Calculated properties

When InGaAl2N4 (space group #82) is calculated with r2SCAN+D3(BJ), the V/N is 11.7 Å³/atom.

We ran LAK on a (0 1 0)-oriented ordered Sc0.8Al0.2N surface (space group #71) (film 8.9 angstroms in thickness) and found that its VBM depth below vacuum is 3.89 eV.